DFT results

formula	space group	functional	result	expt.
Rb₂MnCl₆	Fm3̄m, no. 225	r2SCAN+U+rVV10	CBM effective mass 1.30 m0	-
double perovskite NaNd₂IrO₆	-	DFT (r2SCAN)	electron effective mass in a direction tilted 5 degrees from the c axis 5.6 m0; CB effective mass me* at 5° from the a* direction 15 m0; electron effective mass along the b axis 37 m0	-
W₂Zn₉Ga₃	P3̄m1, no. 164	DFT (r2SCAN)	Ga 4p PDOS per atom integrated over occupied states 2.5; EF-referenced center of mass of the occupied Ga 4p partial DOS -4.47 eV	-
TlAg₂CrCl₈	P2/m, no. 10	r2SCAN+U+rVV10	mean atomic volume 23.5 Å3/atom	-
Sc4TiAl3	P4/mmm	DFT (r2SCAN)	Bader partial charge averaged over Sc sites 1.25 e; Bader partial charge averaged over Ti sites -0.21 e; Bader partial charge averaged over Al sites -1.60 e	-
Ti₂CrPd₉	P4/mmm, no. 123	DFT (r2SCAN)	Bader partial charge averaged over Ti sites 1.59 e; Bader partial charge averaged over Cr sites 0.97 e; Bader partial charge averaged over Pd sites -0.46 e	-
ordered BaGa₁.₅Al₂.₅	Ibam, no. 72	DFT (r2SCAN)	real dielectric function ε1(633 nm) 8.1; imaginary part of the dielectric constant at a wavelength of 633 nm 31	-
Pd₃Pt₂Au₃	Immm, no. 71	DFT (r2SCAN)	volume-normalized absorption cross section of a small nanosphere in water (400–700 nm) 18 μm²/μm³; volume-normalized absorption cross section of a small nanosphere in water (700–1350 nm) 3.6 μm²/μm³	-
Ba₂VO₄	Pnma, no. 62	hybrid DFT (HSE06)	theoretical smallest direct gap 2.55 eV	-
Ba₂OAtF	C2/m, no. 12	hybrid DFT (HSE06)	theoretical smallest direct gap 4.15 eV; theoretical band gap with SOC 3.44 eV; theoretical minimum direct band gap with spin-orbit coupling 3.45 eV	-
BaCaAgZn	F4̄3m, no. 216	DFT (r2SCAN)	electronic density of states at the Fermi level N(EF) 0.85 per eV per atom	-
rutile-type vanadium difluoride	-	r2SCAN+U	E_hull 0.0 meV/atom; theoretical density 3.94 g cm⁻³	density 3960 kg/m³, or 3.96 g/cm³ (tetragonal)